DFT results

amorphous form of InGaZnO4, In atom (bonded to 6 O; 3.00 Å from the defect) at interstitial H (charge +1; as a hydroxyl; nearest metals In at 2.5 Å, Ga at 2.5 Å, Zn at 2.5 Å, In at 2.5 Å and In at 3.0 Å) by r²SCAN (remark: not checked against measurements; a learned potential made the glass; without the cell's charged background, about 0.2 eV higher per unit of positive charge; with the core hole its sign may differ) => In 1s XPS binding energy shift (initial-state approximation) referenced to the mean of all In sites in the defect-free film 0.23 eV, defect-induced initial-state shift in the In 1s binding energy of the same atom 0.26 eV
amorphous InGaZnO_x (In/Ga/Zn molar ratio 3/1/1), In atom (bonded to 6 O; to 5 O without the defect; 2.73 Å from the defect) at interstitial H (charge -1; as a hydroxyl; nearest metals In at 2.7 Å, In at 2.7 Å, In at 3.0 Å, In at 3.3 Å and In at 3.5 Å) by r²SCAN (remark: not checked against measurements; a learned potential made the glass; it may ionize in a larger cell; metals trap two of the electrons, and in HSE06 such forms are almost never as stable as charge +1; without the cell's charged background, about 0.2 eV higher per unit of positive charge; with the core hole its sign may differ) => In 1s XPS binding energy shift (initial-state approximation) referenced to the mean of all In sites in the defect-free film 0.31 eV, defect-induced initial-state shift in the In 1s binding energy of the same atom 0.30 eV
amorphous In-Zn oxide (In:Zn = 1:3), In atom (bonded to 6 O; 3.92 Å from the defect) at an O vacancy (charge +2; the missing O was bonded to 1 In and 3 Zn; nearest metals Zn at 2.0 Å, Zn at 2.3 Å, In at 2.6 Å, Zn at 2.7 Å and Zn at 3.3 Å) by r²SCAN (remark: not checked against measurements; a learned potential made the glass; without the cell's charged background, about 0.2 eV higher per unit of positive charge; with the core hole its sign may differ) => In 1s XPS binding energy shift (initial-state approximation) referenced to the mean of all In sites in the defect-free film -0.24 eV, defect-induced initial-state shift in the In 1s binding energy of the same atom -0.06 eV
amorphous In-Ga-Zn oxide (In:Ga:Zn = 5:1:6), In atom (bonded to 5 O; to 6 O without the defect; 3.32 Å from the defect) at interstitial H (charge -1; as H on metal; nearest metals In at 1.8 Å, Zn at 2.2 Å, Zn at 2.5 Å, Zn at 3.2 Å and In at 3.3 Å) by r²SCAN (remark: not checked against measurements; a learned potential made the glass; usually not the lowest form at this charge; without the cell's charged background, about 0.2 eV higher per unit of positive charge; with the core hole its sign may differ) => In 1s XPS binding energy shift (initial-state approximation) referenced to the mean of all In sites in the defect-free film 0.24 eV, defect-induced initial-state shift in the In 1s binding energy of the same atom 0.15 eV
amorphous InGaZnO_x (In/Ga/Zn molar ratio 2/1/2), In atom (bonded to 5 O and 1 H; to 6 O without the defect; 2.22 Å from the defect) at an O vacancy holding one H (charge -1; as H on metal; the missing O was bonded to 1 In, 1 Ga and 1 Zn; nearest metals Ga at 1.9 Å, Zn at 1.9 Å, In at 2.2 Å, In at 3.5 Å and Ga at 3.5 Å) by r²SCAN (remark: not checked against measurements; a learned potential made the glass; it may ionize in a larger cell; metals trap two of the electrons, and in HSE06 such forms are almost never as stable as charge +1; without the cell's charged background, about 0.2 eV higher per unit of positive charge; with the core hole its sign may differ) => In 1s XPS binding energy shift (initial-state approximation) referenced to the mean of all In sites in the defect-free film -0.01 eV, defect-induced initial-state shift in the In 1s binding energy of the same atom 0.49 eV
amorphous In-Zn oxide (In:Zn = 5:1), In atom (bonded to 5 O; to 6 O without the defect; 3.93 Å from the defect) at interstitial H (charge -1; as a hydroxyl; nearest metals In at 2.5 Å, In at 2.6 Å, In at 2.6 Å, In at 2.7 Å and In at 3.0 Å) by r²SCAN (remark: not checked against measurements; a learned potential made the glass; it may ionize in a larger cell; metals trap two of the electrons, and in HSE06 such forms are almost never as stable as charge +1; includes a lasting rearrangement of the glass; without the cell's charged background, about 0.2 eV higher per unit of positive charge; with the core hole its sign may differ) => In 1s XPS binding energy shift (initial-state approximation) referenced to the mean of all In sites in the defect-free film 0.07 eV, defect-induced initial-state shift in the In 1s binding energy of the same atom 0.53 eV
amorphous In-Ga-Zn oxide (In:Ga:Zn = 10:1:1), In atom (bonded to 5 O; to 6 O without the defect; 2.31 Å from the defect) at an O vacancy (charge 0; the missing O was bonded to 3 In; nearest metals In at 1.9 Å, In at 2.0 Å, In at 2.3 Å, In at 3.5 Å and In at 3.8 Å) by r²SCAN (remark: not checked against measurements; a learned potential made the glass; it may ionize in a larger cell; with the core hole its sign may differ) => In 1s XPS binding energy shift (initial-state approximation) referenced to the mean of all In sites in the defect-free film -0.21 eV, defect-induced initial-state shift in the In 1s binding energy of the same atom 0.51 eV
amorphous In-Ga-Zn oxide (In:Ga:Zn = 4:2:3), In atom (bonded to 6 O; 3.67 Å from the defect) at an O vacancy (charge 0; the missing O was bonded to 3 In and 1 Zn; nearest metals In at 1.7 Å, In at 2.1 Å, Zn at 2.4 Å, In at 2.7 Å and Zn at 3.1 Å) by r²SCAN (remark: not checked against measurements; a learned potential made the glass; it may ionize in a larger cell; with the core hole its sign may differ) => In 1s XPS binding energy shift (initial-state approximation) referenced to the mean of all In sites in the defect-free film 0.07 eV, defect-induced initial-state shift in the In 1s binding energy of the same atom 0.04 eV
indium gallium oxide (amorphous, 1 In per 1 Ga), In atom (bonded to 5 O; 3.43 Å from the defect) at an O vacancy (charge +2; the missing O was bonded to 2 In and 1 Ga; nearest metals Ga at 2.5 Å, In at 2.5 Å, In at 2.6 Å, Ga at 2.7 Å and In at 3.4 Å) by r²SCAN (remark: not checked against measurements; a learned potential made the glass; without the cell's charged background, about 0.2 eV higher per unit of positive charge; with the core hole its sign may differ) => In 1s XPS binding energy shift (initial-state approximation) referenced to the mean of all In sites in the defect-free film -0.47 eV, defect-induced initial-state shift in the In 1s binding energy of the same atom -0.13 eV
amorphous InGaZnO_x (In/Ga/Zn molar ratio 3/1/2), In atom (bonded to 5 O and 1 H; to 6 O without the defect; 2.14 Å from the defect) at an O vacancy holding one H (charge +1; as H on metal; the missing O was bonded to 4 In; nearest metals In at 2.1 Å, In at 2.3 Å, In at 2.3 Å, In at 2.5 Å and Ga at 3.5 Å) by r²SCAN (remark: not checked against measurements; a learned potential made the glass; without the cell's charged background, about 0.2 eV higher per unit of positive charge; with the core hole its sign may differ) => In 1s XPS binding energy shift (initial-state approximation) referenced to the mean of all In sites in the defect-free film 0.37 eV, defect-induced initial-state shift in the In 1s binding energy of the same atom 0.31 eV
amorphous InGaZnO_x (In/Ga/Zn molar ratio 4/1/1), In atom (bonded to 6 O; 3.78 Å from the defect) (the lower in shift of 2 such) at an O vacancy holding two H (charge +2; as one H on metal and a hydroxyl; the missing O was bonded to 2 In, 1 Ga and 1 Zn; nearest metals In at 1.6 Å, Ga at 2.4 Å, In at 2.5 Å, Zn at 2.8 Å and In at 3.7 Å) by r²SCAN (remark: not checked against measurements; a learned potential made the glass; without the cell's charged background, about 0.2 eV higher per unit of positive charge; with the core hole its sign may differ) => In 1s XPS binding energy shift (initial-state approximation) referenced to the mean of all In sites in the defect-free film -0.03 eV, defect-induced initial-state shift in the In 1s binding energy of the same atom 0.05 eV
amorphous InGaZnO_x (In/Ga/Zn molar ratio 1/1/4), In atom (with a share of the trapped electrons; neighbours O at 2.08, 2.12 and 2.15 Å; nearest metal In at 2.77 Å; 4.23 Å from the defect) at interstitial H (charge -1; as a hydroxyl; nearest metals Ga at 2.5 Å, Zn at 2.7 Å, In at 2.8 Å, Ga at 3.4 Å and Zn at 3.6 Å) by r²SCAN (remark: not checked against measurements; a learned potential made the glass; metals trap two of the electrons, and in HSE06 such forms are almost never as stable as charge +1; includes a lasting rearrangement of the glass; without the cell's charged background, about 0.2 eV higher per unit of positive charge; with the core hole its sign may differ) => In 1s XPS binding energy shift (initial-state approximation) referenced to the mean of all In sites in the defect-free film -0.01 eV, defect-induced initial-state shift in the In 1s binding energy of the same atom 0.35 eV
amorphous In-Ga oxide (In:Ga = 3:1), In atom (bonded to 5 O; to 6 O without the defect; 2.60 Å from the defect) at interstitial H (charge -1; as a hydroxyl; nearest metals In at 2.6 Å, In at 2.7 Å, In at 2.8 Å, In at 2.9 Å and In at 3.1 Å) by r²SCAN (remark: not checked against measurements; a learned potential made the glass; it may ionize in a larger cell; metals trap two of the electrons, and in HSE06 such forms are almost never as stable as charge +1; without the cell's charged background, about 0.2 eV higher per unit of positive charge; with the core hole its sign may differ) => In 1s XPS binding energy shift (initial-state approximation) referenced to the mean of all In sites in the defect-free film 0.22 eV, defect-induced initial-state shift in the In 1s binding energy of the same atom 0.18 eV
amorphous InGaZnO_x (In/Ga/Zn molar ratio 2/2/1), In atom (bonded to 5 O; 3.31 Å from the defect) at interstitial H (charge -1; as H on metal; nearest metals Zn at 1.6 Å, In at 2.1 Å, Ga at 2.7 Å, In at 2.8 Å and In at 3.3 Å) by r²SCAN (remark: not checked against measurements; a learned potential made the glass; usually not the lowest form at this charge; includes a lasting rearrangement of the glass; without the cell's charged background, about 0.2 eV higher per unit of positive charge; with the core hole its sign may differ) => In 1s XPS binding energy shift (initial-state approximation) referenced to the mean of all In sites in the defect-free film -0.05 eV, defect-induced initial-state shift in the In 1s binding energy of the same atom 0.01 eV
amorphous InGaZnO_x (In/Ga/Zn molar ratio 5/1/3), In atom (bonded to 6 O; to 5 O without the defect; 3.82 Å from the defect) at interstitial H (charge -1; as H on metal; nearest metals In at 1.9 Å, In at 2.1 Å, Ga at 2.2 Å, Zn at 3.0 Å and Zn at 3.1 Å) by r²SCAN (remark: not checked against measurements; a learned potential made the glass; usually not the lowest form at this charge; without the cell's charged background, about 0.2 eV higher per unit of positive charge; with the core hole its sign may differ) => In 1s XPS binding energy shift (initial-state approximation) referenced to the mean of all In sites in the defect-free film 0.03 eV, defect-induced initial-state shift in the In 1s binding energy of the same atom -0.03 eV
amorphous form of In2O3, In atom (bonded to 5 O; 3.75 Å from the defect) at interstitial H (charge -1; as a hydroxyl; nearest metals In at 2.7 Å, In at 2.9 Å, In at 2.9 Å, In at 3.0 Å and In at 3.2 Å) by r²SCAN (remark: not checked against measurements; a learned potential made the glass; the structure isn't a minimum in HSE06; it may ionize in a larger cell; metals trap two of the electrons, and in HSE06 such forms are almost never as stable as charge +1; includes a lasting rearrangement of the glass; without the cell's charged background, about 0.2 eV higher per unit of positive charge; with the core hole its sign may differ) => In 1s XPS binding energy shift (initial-state approximation) referenced to the mean of all In sites in the defect-free film 0.12 eV, defect-induced initial-state shift in the In 1s binding energy of the same atom 0.20 eV